MACE-MPA-0 (machine-learned potential) gives Ca3ZnO4 [Pm] an average volume per atom of 15.7 Å³/atom.
DFT-PBEsol gives kesterite-type Cu2ZnGeSe4 a bulk modulus B of 70 GPa.
rev-vdW-DF2 predicts that BiSeI [C2/m] has an electron effective mass m* of 0.19 m_0.
GW (G₀W₀@r2SCAN) predicts that BeMg3TeS3 [R3m] has a calculated direct gap Eg,dir of 3.506 eV.
DFT (r2SCAN) predicts that Fr2Na3Br4Cl [C2/m] has an average volume per atom of 35.2 Å³/atom.
PET-MAD-S 1.6 (machine-learned potential) gives GaBF4 [I-42m] (remark: without LO-TO splitting) a highest Γ-point phonon frequency of 1006 cm^-1.
DD-r2SCANH predicts that NaLi3Se2 [P-4m2] (on the lattice of NaLi3S2) has a calculated band gap Eg of 4.76 eV.
r2SCAN+D4+SOC gives Ca3NAs [P63/mmc] a calculated direct gap Eg,dir of 1.009 eV.
MACE-MPA-0 (machine-learned potential) predicts that TaMo4N5 [Amm2] has a lowest zone-center optical phonon frequency (negative if imaginary) of 132.3 cm^-1.
AM05 predicts that CsHgBiF6 [P3] (remark: doubtful: it includes the strain energy of another functional's geometry) has a formation energy per atom of -2.07 eV/atom.
r2SCAN+D3(BJ) predicts that Hf2SnS3Se3 [P3m1] (+1.5% biaxial strain in the (0001) plane) has an out-of-plane strain ε⊥ for the (0001) orientation of -0.835 %.
DFT-PBEsol gives Ba2BeN2 [I4/mmm] (-0.75% uniaxial strain along [100]) a calculated direct gap Eg,dir of 0.758 eV.
GFN1-xTB (tight binding) gives In3Al2P3As2 [Imm2] (-1% biaxial strain in the (001) plane) an average volume per atom of 24.4 Å³/atom.
DFT (r2SCAN) gives NaLa2C3O9F [P-6m2] an average volume per atom of 12.2 Å³/atom.
MACE-MPA-0 (machine-learned potential) gives NbCuAl [P4/nmm] a formation energy per atom of -0.12 eV/atom.
PET-OMat-S (machine-learned potential) gives Cu2CdSiSe4 [Pmn21] (+4.5% shear strain between [100] and [001]) (remark: without LO-TO splitting) a highest Γ-point phonon frequency of 393 cm^-1.